DFT results

PtAu2Zn [P4mm], Al substituting for Zn, 1 in 8 | PBEsol | energy of substitution -1.00 eV
rhombohedral ScZnGaO₄ [R3m, No. 160], neutral zinc vacancy defect, 28-site supercell, all Δμ = 0 relative to the elemental phases | PBEsol | ΔE_f 5.99 eV
monoclinic LaSbO₄ [C2/c, No. 15] | SevenNet-0 (machine-learned potential) | cell volume per atom 14.3 Å³/atom
MgHfAs₂, (11-20) film, slab thickness of about 8 Å, surface indexed in the ordered cell | LDA | electronic density of states near the Fermi level (within about 0.2 eV) 0.206 states/eV per atom
TaWS3Te [Cm] | r2SCAN+rVV10 | electronic density of states near the Fermi level (within about 0.2 eV) 0.484 states/eV per atom
ZrMo3C2N2 [C2/m], neutral Mo-on-N antisite, 32-atom cell | r2SCAN | mean outward NN displacement Δr around the defect 0.143 angstrom | displacement d_max of the most displaced host atom 0.322 angstrom
CaMnIrGe2 [I-4m2], (100) surface, 6.0 Å film | rVV10 | WF 4.02 eV
cubic AuInSn [F-43m, No. 216] | r2SCAN | cell volume per atom 24.5 Å³/atom
Mg5PdIn [P4/mmm] | r2SCAN+SOC | electronic density of states near the Fermi level (within about 0.4 eV) 0.326 states/eV per atom
orthorhombic Hg₃Zn₂Te₅ [Imm2, No. 44] | r2SCAN+D3(BJ) | formation energy from the elements -0.31 eV/atom
hexagonal CaNbB₄ [P6/mmm, No. 191] | SevenNet-l3i5 (machine-learned potential) | isotropic shear modulus μ (Hill approximation) 129.0 GPa | VRH Young's modulus 319.7 GPa | elastic stiffness coefficient c11 402.1 GPa | elastic stiffness coefficient c12 115.0 GPa | elastic stiffness coefficient c13 124.1 GPa | elastic stiffness coefficient c33 315.9 GPa
tetragonal Sr₂Au [I4/mcm, No. 140] | r2SCAN | cell parameter a 7.657 angstrom | lattice parameter c 7.353 angstrom
La2PdAl6 [P-3m1] | PET-OMAD-S (machine-learned potential) | elastic stiffness coefficient c44 46.96 GPa | Hill-averaged Poisson ratio 0.264 | longitudinal wave speed c_L in a polycrystal 5.188 km s⁻¹ | speed of sound (shear waves, polycrystal) 2.936 km s⁻¹ | Θ_D (elastic) 359.0 K
monoclinic Ba₂Ta₂O₇ [C2/m, No. 12] | HSE06 | theoretical band gap E_g 5.73 eV
trigonal BeZn₂SeTe₂ [P3m1, No. 156], (11-20) face, 8.2 Å thick film | LDA | conduction band minimum below the vacuum level 3.78 eV
tetragonal Hf₂TiSiO₈ [I-4m2, No. 119], antimony atom occupying a titanium lattice site, 1/4 substitution | MS1 (remark: doubtful: it includes the strain energy of another functional's geometry) | energy of substitution 7.58 eV